DFT results

compound  system  method  remark  result
amorphous indium zinc oxide with an atomic In:Zn ratio of 1:5  Zn atom (bonded to 4 O; 2.49 Å from the defect) at interstitial H (charge -1; as a hydroxyl; nearest metals Zn at 2.3 Å, Zn at 2.5 Å, Zn at 2.5 Å, Zn at 2.5 Å and In at 2.8 Å)  HSE06 on r2SCAN geometries  such values missed their lab check; a learned potential made the glass; it may ionize in a larger cell; metals trap two of the electrons, and in HSE06 such forms are almost never as stable as charge +1; includes a lasting rearrangement of the glass; the sign means little, as η is near 1  ⁶⁷Zn quadrupole coupling constant (C_Q) 27.6 MHz
a-In–Ga–Zn–O with cation ratio In:Ga:Zn = 1:3:6  Zn atom (bonded to 4 O; 3.59 Å from the defect) at an O vacancy holding one H (charge -1; as H on metal; the missing O was bonded to 1 Ga and 2 Zn; nearest metals Ga at 1.8 Å, Zn at 1.9 Å, Zn at 2.5 Å, Ga at 2.9 Å and Zn at 3.4 Å)  LAK on r2SCAN geometries  such values missed their lab check; a learned potential made the glass; it may ionize in a larger cell; metals trap two of the electrons, and in HSE06 such forms are almost never as stable as charge +1  ⁶⁷Zn quadrupole coupling constant (C_Q) -17.5 MHz
amorphous indium zinc oxide with an atomic In:Zn ratio of 1:2  Zn atom (bonded to 4 O; 2.90 Å from the defect) at an O vacancy (charge +2; the missing O was bonded to 1 In and 3 Zn; nearest metals Zn at 1.9 Å, Zn at 2.3 Å, In at 2.3 Å, Zn at 2.6 Å and Zn at 2.9 Å)  HSE06 on r2SCAN geometries  such values missed their lab check; a learned potential made the glass  ⁶⁷Zn quadrupole coupling constant (C_Q) 12.8 MHz
amorphous Ga-Zn oxide (Ga:Zn = 1:5)  Zn atom (bonded to 3 O; to 4 O without the defect; 2.11 Å from the defect) at an O vacancy (charge 0; the missing O was bonded to 2 Ga and 1 Zn; nearest metals Ga at 1.5 Å, Ga at 1.5 Å, Zn at 2.1 Å, Zn at 3.0 Å and Zn at 3.4 Å)  LAK on r2SCAN geometries  such values missed their lab check; a learned potential made the glass  ⁶⁷Zn quadrupole coupling constant (C_Q) 40.5 MHz
amorphous Ga-Zn oxide (Ga:Zn = 2:1)  Zn atom (bonded to 4 O; to 5 O without the defect; 2.83 Å from the defect) at an O vacancy holding two H (charge +2; as one H on metal and a hydroxyl; the missing O was bonded to 2 Ga and 1 Zn; nearest metals Ga at 1.7 Å, Zn at 2.0 Å, Ga at 2.5 Å, Zn at 2.9 Å and Ga at 3.1 Å)  LAK on r2SCAN geometries  such values missed their lab check; a learned potential made the glass; includes a lasting rearrangement of the glass  ⁶⁷Zn quadrupole coupling constant (C_Q) 24.9 MHz
a-In–Ga–Zn–O with cation ratio In:Ga:Zn = 5:1:6  Zn atom (bonded to 4 O at 1.91 to 2.03 Å), quenched structure 6, no defects  HSE06 on r2SCAN geometries  such values missed their lab check; a learned potential made the glass  ⁶⁷Zn quadrupole coupling constant (C_Q) 30.7 MHz
amorphous gallium zinc oxide with an atomic Ga:Zn ratio of 1:2  Zn atom (bonded to 4 O; 3.43 Å from the defect) at interstitial H (charge -1; as H on metal; nearest metals Zn at 1.6 Å, Zn at 1.7 Å, Zn at 2.0 Å, Zn at 2.7 Å and Zn at 3.4 Å)  LAK on r2SCAN geometries  such values missed their lab check; a learned potential made the glass; usually not the lowest form at this charge  ⁶⁷Zn quadrupole coupling constant (C_Q) 21.0 MHz
amorphous gallium zinc oxide with an atomic Ga:Zn ratio of 1:1  Zn atom (bonded to 3 O and 1 H; to 3 O without the defect; 1.71 Å from the defect) at interstitial H (charge -1; as H on metal; nearest metals Zn at 1.7 Å, Zn at 1.7 Å, Zn at 2.8 Å, Zn at 3.1 Å and Ga at 3.2 Å)  DFT (r2SCAN)  such values missed their lab check; a learned potential made the glass; usually not the lowest form at this charge  ⁶⁷Zn quadrupole coupling constant (C_Q) 32.1 MHz; asymmetry ηQ of the quadrupole coupling tensor 0.25
amorphous In-Ga-Zn oxide (In:Ga:Zn = 2:1:3)  Zn atom (bonded to 3 O; to 4 O without the defect; 2.57 Å from the defect) at interstitial H (charge -1; as a hydroxyl; nearest metals Zn at 2.3 Å, Zn at 2.3 Å, Zn at 2.5 Å, Zn at 2.6 Å and Zn at 2.8 Å)  LAK on r2SCAN geometries  such values missed their lab check; a learned potential made the glass; metals trap two of the electrons, and in HSE06 such forms are almost never as stable as charge +1; includes a lasting rearrangement of the glass  ⁶⁷Zn quadrupole coupling constant (C_Q) 15.3 MHz